Crystal; Symmetry; Case; Functional; Remark; Surface energy σ [J/m^2]; measured
fcc Ir; Fm-3m; (001) surface, 17.3 Å film; DFT-LDA; doubtful: it includes the strain energy of another functional's geometry; 3.93; -
CuPt-ordered GaInAs2(11-20) surface; R3m; thickness t = 6.2 Å; r2SCAN meta-GGA; doubtful: it includes the strain energy of another functional's geometry; 0.63; -
wurtzite AlAs(10-10) surface; -; thickness t = 6.9 Å; SCAN; doubtful: it includes the strain energy of another functional's geometry; 0.77; -
L10 AgAu(110) surface; P4/mmm; thickness t = 8.2 Å; MACE-MPA-0 (machine-learned potential); -; 0.83; -
fluorite-type LaH2(110) surface; -; thickness t = 4.0 Å; DFT (PBEsol); -; 0.93; -
Al2Pd(111) surface; Fm-3m; thickness t = 6.9 Å; DFT (PBE); -; 1.13; -
BiSrBa(010) surface; Imm2; thickness t = 8.0 Å; DFT (PBEsol); doubtful: it includes the strain energy of another functional's geometry; 0.50; -
Ni3Sn4; C2/m; (110) surface, 7.8 Å film; DFT (PBE); -; 1.01; -
HfO2; Pbca; (001) surface, 10.1 Å film; DFT (PBE); doubtful: it includes the strain energy of another functional's geometry; 1.59; -
LuBa2Cu3O6; P4/mmm; (101) surface, 3.6 Å film; DFT (PBEsol); -; 0.92; -
CoTiZrSi2(100) surface; I-4m2; thickness t = 3.8 Å; r2SCAN meta-GGA; doubtful: it includes the strain energy of another functional's geometry; 1.80; -
NbRuO4(100) surface; Cmmm; thickness t = 9.7 Å; DFT (PBE); doubtful: it includes the strain energy of another functional's geometry; 1.04; -
Ag3LiCl4(100) surface; C2/m; thickness t = 19.1 Å; DFT (PBE); -; 0.22; -
TiNbO4; Cmmm; (010) surface, 10.1 Å film; DFT (PBEsol); -; 0.61; -
InGaZnO4; R3m; (11-20) surface, 5.0 Å film; DFT (PBE); doubtful: it includes the strain energy of another functional's geometry; 1.05; -
AlGaP2(010) surface; Pmc21; thickness t = 20.2 Å; r2SCAN meta-GGA; doubtful: it includes the strain energy of another functional's geometry; 0.77; -
B1 NaCl(110) surface; -; thickness t = 7.9 Å; LAK; doubtful: it includes the strain energy of another functional's geometry; 0.44; NaCl (Fm-3m): surface energy 0.3 J/m² (experimental)
Ag(0001) surface; R-3m; thickness t = 4.7 Å; SCC-DFTB (tight binding); -; 1.04; Ag (Fm-3m): mean surface energy 1.12 J/m² (solid at melting point)
Cu2Pt(100) surface; I4/mmm; thickness t = 5.5 Å; DFT (PBEsol); -; 2.01; -
Hf5Sc(10-10) surface; P-62m; thickness t = 9.5 Å; DFT (PBEsol); -; 2.15; -
MnCdTe2(11-20) surface; P-3m1; thickness t = 4.1 Å; DFT-LDA; -; 0.25; -
Pd; Fm-3m; (110) surface, 4.1 Å film; DFT-LDA; doubtful: it includes the strain energy of another functional's geometry; 2.24; Pd (fcc, Fm-3m): mean surface energy 2.1 J/m²
B3 AlSb(110) surface; -; thickness t = 15.2 Å; WC; doubtful: it includes the strain energy of another functional's geometry; 0.64; -
CoRh(11-20) surface; P-6m2; thickness t = 7.9 Å; DFT (PBEsol); -; 2.74; -
NiPtCoMn(110) surface; Pmm2; thickness t = 6.4 Å; DFT (PBEsol); -; 2.06; -
NbW; Cmmm; (010) surface, 11.4 Å film; DFT-LDA; doubtful: it includes the strain energy of another functional's geometry; 3.07; -
Zn2MgS2Se(11-20) surface; P3m1; thickness t = 4.0 Å; PW91; doubtful: it includes the strain energy of another functional's geometry; 0.39; -
NiAs-type PdSb(10-10) surface; -; thickness t = 3.5 Å; DFT (PBE); -; 0.64; -
ecandrewsite (TiZnO3); -; (0001) facet, thickness t = 18.4 Å; rigid-ion Morse (force field); -; 0.98; -
ZnCdPt2(110) surface; P4/mmm; thickness t = 4.1 Å; PET-OMat-S (machine-learned potential); -; 1.21; -
NiCo4Fe2(100) surface; C2/m; thickness t = 9.9 Å; PET-OMat-S (machine-learned potential); -; 2.58; -
VNbO5(010) surface; Cm; thickness t = 9.3 Å; SCAN; doubtful: it includes the strain energy of another functional's geometry; 0.72; -